Calculated properties

Formula  System  Theory  Remark  Result
polycrystalline hcp Ru interconnect line with no liner  depth-to-width ratio 2, at 295 K, specularity p = 0, grain length equal to conductor width  PBEsol + a Boltzmann-Landauer line model  not checked against measurements; some of the line model's inputs missed their lab checks; the grain boundaries' resistance may not be converged  per-length wire resistance in a 8 nm wide trench 1520 Ω/μm; per-length wire resistance in a 10 nm wide trench 838 Ω/μm; per-length wire resistance in a 15 nm wide trench 292 Ω/μm; per-length wire resistance in a 20 nm wide trench 142 Ω/μm; per-length wire resistance in a 50 nm wide trench 16.2 Ω/μm
polycrystalline RuAl (CsCl prototype) BEOL interconnect line with a 1 nm non-conducting liner  trench twice as deep as wide, 295 K, diffuse walls, grain length a third of the conductor's width  PBEsol + a Boltzmann-Landauer line model  not checked against measurements; some of the line model's inputs missed their lab checks; the grain boundaries' resistance may not be converged; a grain boundary is taken without spin, though a magnetic state lies lower; another form of a grain boundary would change it  per-length wire resistance in a 12 nm wide trench 2290 Ω/μm